Calculated properties

[GGA-PBEsol] HfSn4Ti6 in R-3m, No. 166: density of states within about 0.4 eV of the Fermi energy = 1.019 states/eV per atom, shear modulus (VRH average) = 42.98 GPa, Hill-averaged Young's modulus = 115.2 GPa, c11 = 193.2 GPa, c12 = 88.07 GPa, c13 = 63.58 GPa